At the PET-OMat-S (machine-learned potential) level, the (001) facet of Cu8 Ni1 (I4/mmm) (5.3 Å thick film) shows a specific surface energy of 1.7 J/m^2.

According to CHGNet 0.3.0 (machine-learned potential), the (11$\bar{2}$0) facet of Ni1 O6 Y2 Zn1 (R$\bar{3}$) (5.4 Å thick film) has a specific surface energy of 0.6 J/m^2.

According to HSE06, the (010) surface of Hf2Mo3Ge4 (P21/c) (10.2 Å film) (remark: doubtful: it includes the strain energy of another functional's geometry) has a specific surface energy of 1.9 J/m^2.

At the TM level, the (110) facet of Se1 Sn1 Te1 (C2/m) (15.1 Å thick film) (remark: doubtful: it includes the strain energy of another functional's geometry) shows a specific surface energy of 0.4 J/m^2.

According to LDA, the (100) facet of NaCuF$_{3}$ (sodium copper trifluoride) (Pnma) (11.1 Å thick film) (remark: doubtful: it includes the strain energy of another functional's geometry) has a specific surface energy of 0.5 J/m^2.

At the MACE-MPA-0+D3(BJ) (machine-learned potential) level, the (010) facet of Cd3 Li1 O4 Rb1 (Cm) (3.7 Å thick film) shows a specific surface energy of 0.7 J/m^2.

According to HSE12s, the (010) facet of Fe1 Ge1 Mn1 (Pmmn) (3.8 Å thick film) (remark: doubtful: it includes the strain energy of another functional's geometry) has a specific surface energy of 1.1 J/m^2.

According to HSE06, the (110) facet of Nb1 Pd1 Zr2 (P4/mmm) (7.1 Å thick film) (remark: doubtful: it includes the strain energy of another functional's geometry) has a specific surface energy of 2.0 J/m^2.

According to PET-OMat-S (machine-learned potential), the (10-11) surface of Yb5Si3 (P63/mcm) (9.5 Å film) has a specific surface energy of 1.3 J/m^2.

At the BEEF-vdW level, the (100) surface of Ba2Ag3Se2S2 (I4/mmm) (4.8 Å film) (remark: doubtful: it includes the strain energy of another functional's geometry) shows a specific surface energy of 0.5 J/m^2.

According to LDA, the (110) facet of Heusler NbNi$_{2}$Ga (8.4 Å thick film) (remark: doubtful: it includes the strain energy of another functional's geometry) has a specific surface energy of 2.2 J/m^2.

According to HSE06, the (010) facet of Co1 Sc2 Si2 (C2/m) (7.8 Å thick film) (remark: doubtful: it includes the strain energy of another functional's geometry) has a specific surface energy of 2.1 J/m^2.

According to PBEsol, the (10$\bar{1}$0) facet of Co1 Ga3 Sc3 Sn2 (P$\bar{6}$2m) (12.0 Å thick film) has a specific surface energy of 1.0 J/m^2.

At the SevenNet-l3i5 (machine-learned potential) level, the (11$\bar{2}$0) facet of Ba1 Ga2 Pt1 (R$\bar{3}$m) (8.6 Å thick film) shows a specific surface energy of 0.7 J/m^2.

According to PBEsol, the (001) facet of Ga2 Ni8 Sb1 (C2/m) (5.5 Å thick film) has a specific surface energy of 2.2 J/m^2.

At the r²SCAN level, the (110) facet of Al4 Ga1 N5 (I4/m) (9.1 Å thick film) shows a specific surface energy of 2.1 J/m^2.

At the PBEsol level, the (11-20) surface of HfTi2C2N (P3m1) (6.2 Å film) shows a specific surface energy of 3.5 J/m^2.

At the r²SCAN level, the (100) surface of Pd7GaAs2 (I4/mmm) (7.9 Å film) shows a specific surface energy of 1.1 J/m^2.

At the PBEsol level, the (100) facet of Cs1 Hg1 Na1 Te2 (I$\bar{4}$m2) (9.5 Å thick film) shows a specific surface energy of 0.2 J/m^2.

At the SevenNet-l3i5 (machine-learned potential) level, the (11$\bar{2}$0) facet of Al1 In1 O3 (R3c) (10.3 Å thick film) shows a specific surface energy of 1.2 J/m^2.

According to PET-MAD-S 1.6 (machine-learned potential), the (0001) facet of Ca3 In1 N3 (P6$_{3}$/m) (12.5 Å thick film) has a specific surface energy of 0.6 J/m^2.

At the PBEsol level, the (010) surface of Y3Co2Sn3 (C2/m) (8.6 Å film) shows a specific surface energy of 1.6 J/m^2.

According to HSE06, the (100) facet of Ag1 Rh2 Zr2 (P4/mbm) (7.5 Å thick film) (remark: doubtful: it includes the strain energy of another functional's geometry) has a specific surface energy of 1.9 J/m^2.

According to PBEsol, the (100) facet of I5 K1 Na4 (Immm) (9.2 Å thick film) has a specific surface energy of 0.2 J/m^2.

At the r²SCAN level, the (010) facet of Ga3 Pt1 Ru2 (Cmmm) (12.7 Å thick film) shows a specific surface energy of 1.8 J/m^2.

According to r²SCAN, the (110) facet of P1 Rb1 S3 (Immm) (5.4 Å thick film) has a specific surface energy of 0.1 J/m^2.

At the r²SCAN level, the (100) facet of Bi2 La2 P1 Sc2 (I4/mmm) (4.8 Å thick film) shows a specific surface energy of 0.8 J/m^2.

At the HSE06 level, the (11$\bar{2}$0) facet of As2 B1 Ga1 (P3m1) (7.3 Å thick film) shows a specific surface energy of 0.4 J/m^2.

According to SevenNet-l3i5 (machine-learned potential), the (100) facet of Ga2 Hf1 Zr2 (P4/mbm) (10.8 Å thick film) has a specific surface energy of 1.6 J/m^2.

According to HSE06, the (110) facet of FeAl (iron monoaluminide) (Imma) (9.6 Å thick film) (remark: doubtful: it includes the strain energy of another functional's geometry) has a specific surface energy of 1.6 J/m^2.

At the PBEsol level, the (11$\bar{2}$0) facet of Al6 Co1 Ni1 (R3m) (5.5 Å thick film) shows a specific surface energy of 1.3 J/m^2.

At the LDA level, the (010) facet of Al2 Cu1 Ga1 Hf3 Rh2 (Amm2) (12.4 Å thick film) (remark: doubtful: it includes the strain energy of another functional's geometry) shows a specific surface energy of 2.6 J/m^2.